BEEF-vdW run on VMo2TaS8 in Pmm2 finished: DOS near EF (about ±0.4 eV) = 0.521 states/eV per atom
HSE06 run on IrAl6Si2 in P-62m, (10-10) surface, 11.5 Å film (remark: doubtful: it includes the strain energy of another functional's geometry) finished: surface energy = 0.90 J/m2
r2SCAN run on ordered Hf0.75Zr0.25PdCuIn in No. 215 finished: ρ_calc = 10.85 g cm⁻³, average nearest-neighbor distance = 2.783 Å, cell length a = 6.465 Å, mean nearest-neighbour (NN) distance of zirconium for a coordination number of 8 = 2.830 Å, mean nearest-neighbour (NN) distance of hafnium for a coordination number of 8 = 2.789 Å
N12 run on Sr3PtGa3Ge2 in P-62m, (10-10) surface, 18.6 Å film finished: DOS near EF (about ±0.2 eV) = 0.516 states/eV per atom
HSE06 run on orthorhombic EuI2 in No. 61, (001) slab, 8.1 Å thick film finished: magnetic moment = 2.33 μ_B/atom
HSEsol run on intermetallic BaMgAu in No. 129, (101) slab, 11.9 Å thick film finished: calculated band gap Eg = 0.00 eV
LDA run on cesium calcium cadmium sulfide (Cs2CaCd2S4) in No. 12, (010) slab, 8.4 Å thick film (remark: doubtful: it includes the strain energy of another functional's geometry) finished: surface energy = 0.58 J/m2
LDA run on intermetallic Sc4AgZnGa2 in No. 166, neutral Sc_Ga defect, 32-atom supercell, elemental reference states (remark: doubtful: it includes the strain energy of another functional's geometry) finished: formation energy E_f = 2.19 eV
r2SCAN run on Sb4Te3 in No. 166, (11-20) slab, 8.6 Å thick film finished: valence band maximum below the vacuum level = 4.62 eV
LDA run on ordered Li4Sr0.5Ca0.5Bi2 in No. 10 (remark: doubtful) finished: average electron effective mass = 0.32 m₀
rev-vdW-DF2 run on palladium zinc silicide (Pd6ZnSi) in No. 139, (100) slab, 6.1 Å thick film finished: work function = 5.10 eV
MACE-MPA-0 (machine-learned potential) run on Ta3W2Mo in P2/m finished: lowest zone-centre optic mode frequency (negative when imaginary) = 97.00 cm⁻¹
N12 run on Ir7NiSn3Ge in Cm (remark: doubtful: it includes the strain energy of another functional's geometry) finished: mixing enthalpy with respect to C2/m Ir7NiGe4 and C2/m Ir7NiSn4 = 19.19 meV/atom
MACE-MPA-0 (machine-learned potential) run on TaCo2Al in Fm-3m, Cr substituting for Al, 1 in 8 finished: substitutional energy = 2.04 eV
r2SCAN run on ordered CaCuAs0.5Sb0.5 in No. 187, neutral V_As defect, 24-atom supercell, elemental reference states finished: formation energy E_f = 4.01 eV
PBEsol+DMFT run on Li2TiTeO6 in No. 146 finished: maximum long-time d-shell magnetic moment in the paramagnetic phase = 0.000 μB, maximum short-time (τ = 0) d-shell moment = 1.165 μB